a free-standing (110) film of 8 cation layers cut from polar orthorhombic (Pca21) HfO2 (polar axis c, with 1 × (O replaced by NH) on each face per 36 Å² cell) was studied in LDA on r²SCAN+rVV10 geometries (remark: not checked against measurements; sensitive to the arrangement of H), where its magnitude of the difference between its faces' vacuum levels equals 0.01 eV.
an m-ZrO2 (111) slab in vacuum (P21/c, 5 cation layers) (4 H2O adsorbed on each surface per 49 Å² cell) was studied in r²SCAN+rVV10 (remark: not checked against measurements; sensitive to the arrangement of H), where its magnitude of the difference between its faces' vacuum levels equals 0.00 eV and its change in ionisation energy from the bare film (from the bulk band edge, mean of both faces) equals -0.80 eV.